Q: What does LAK give for rutile hafnium(IV) oxide [P4$_{2}$/mnm] (remark: doubtful: it includes the strain energy of another functional's geometry)?
A: The ΔE relative to P21/c is 7.48 meV per atom.